{"compound": "an O dangling bond (backed by one Si) near the interface of SiO2 on Si(001)", "system": "4.0 Å into the amorphous SiO2 from interface 1", "method": "HISS", "remark": "one site in one model; shallow levels aren't counted; a metastable neutral radical may be missing", "thermodynamically stable charge state across the entire band gap of Si [e]": -1}